{"compound": "tetragonal AgTeTl", "space_group": "P4/nmm, no. 129", "method": "r2SCAN, of the electrons alone, at long wavelengths", "refractive index": 3.565, "birefringence": 0.522}
{"compound": "orthorhombic MnPSi", "space_group": "Aea2, no. 41", "method": "r2SCAN, of the electrons alone, at long wavelengths", "refractive index": 4.659, "birefringence": 0.315}
{"compound": "hexagonal CuGeS7Sm3", "space_group": "P6_3, no. 173", "method": "r2SCAN, of the electrons alone, at long wavelengths", "refractive index": 2.663, "birefringence": 0.058}
{"compound": "tetragonal LiN2Ta", "space_group": "I4_1/amd, no. 141", "method": "r2SCAN, of the electrons alone, at long wavelengths", "refractive index": 3.150, "birefringence": 0.308}
{"compound": "monoclinic LuO6Sr2Ta", "space_group": "P2_1/c, no. 14", "method": "r2SCAN, of the electrons alone, at long wavelengths", "refractive index": 2.029, "birefringence": 0.009}
{"compound": "eringaite (calcium scandium silicate)", "method": "r2SCAN, of the electrons alone, at long wavelengths", "refractive index": 1.824, "birefringence": 0.000}
{"compound": "brannerite cadmium metavanadate", "method": "r2SCAN, of the electrons alone, at long wavelengths", "refractive index": 2.319, "birefringence": 0.332}
{"compound": "NaLi3(BF4)4", "space_group": "P2/m", "method": "PBEsol, of the electrons alone, at long wavelengths", "refractive index": 1.351, "birefringence": 0.002}
{"compound": "Al2O3", "space_group": "Pbcn", "method": "PBEsol, of the electrons alone, at long wavelengths", "refractive index": 1.855, "birefringence": 0.003, "experiment": "Al2O3 (corundum, R-3c): refractive index = 1.768 (at 589.3 nm, birefringent), size of the birefringence = 0.008 (single crystal, visible)"}
{"compound": "orthorhombic La3NS3", "space_group": "Pnma, no. 62", "method": "r2SCAN, of the electrons alone, at long wavelengths", "refractive index": 2.529, "birefringence": 0.029}
{"compound": "monoclinic O6P2Pb", "space_group": "P2_1/c, no. 14", "method": "r2SCAN, of the electrons alone, at long wavelengths", "refractive index": 1.736, "birefringence": 0.023, "experiment": "O6P2Pb (amorphous): refractive index = 1.772 (at 546.06 nm, melt-quenched glass)"}
{"compound": "tetragonal As2BiKMg4", "space_group": "P4/mmm, no. 123", "method": "r2SCAN, of the electrons alone", "refractive index": 2.716, "birefringence": 0.368}